* AlPt (Pm-3m), on the lattice of ScPt: optB88-vdW bulk modulus K 59 GPa
* CdTlAsSe (#160): PBEsol bulk modulus K 49 GPa
* BeCd4Se5 (#82): PET-OMat-S+D3(BJ) (machine-learned potential) bulk modulus K 55 GPa
* stannite Ag2ZnSnTe4: PET-OMat-S (machine-learned potential) bulk modulus K 38 GPa
* CaMg3Au4 (#123): PBEsol bulk modulus K 79 GPa
* BaPdZnAl (R3m): HSE06 bulk modulus K 49 GPa
* ZnCd2HgS3Se (#6): PBEsol bulk modulus K 61 GPa
* MnNi7 (Fm-3m): PBEsol bulk modulus K 218 GPa
* W3Ti (Pm-3n): PBEsol bulk modulus K 261 GPa
* AuIn2 (#225): r2SCAN bulk modulus K 67 GPa
* NiPdAu2In8 (#139): HSE06 bulk modulus K 79 GPa
* Ti3S4Te2 (#156): rVV10 bulk modulus K 37 GPa